DFT results

amorphous Ga-Zn oxide (Ga:Zn = 1:5), Ga atom (bonded to 5 O; to 4 O without the defect; 3.39 Å from the defect) at an O vacancy holding one H (charge +1; as H on metal; the missing O was bonded to 2 Ga and 1 Zn; nearest metals Ga at 1.7 Å, Zn at 2.0 Å, Ga at 2.9 Å, Zn at 3.1 Å and Ga at 3.4 Å) by LAK on r2SCAN geometries (remark: such values missed their lab check; a learned potential made the glass) → quadrupole coupling C_Q of ⁷¹Ga -23.2 MHz